Calculated properties

crystal	system	functional	remark	result
polar orthorhombic (Pca21) ZrO2	(001) film at +2% biaxial strain	r2SCAN+rVV10	-	density 5.869 g/cc; effective polar-mode frequency 286 cm-1
pristine (0001) facet of β-phase Si3N4	S atom (bonded to 2 H, and to Si of the surface) of intact adsorbed H2S, coverage = 0.67/nm2	r2SCAN on r2SCAN+rVV10 geometries	the surface is metastable, as it has a lower form; at best metastable, as a reacted form is lower	ground-state partial charge on S from Bader analysis 0.01 e; QTAIM charge of S in the presence of the core hole, including the hole's charge -0.11 e; screening electrons gained by the adsorbate with the core hole (Bader count, which overstates charge transfer) 0.33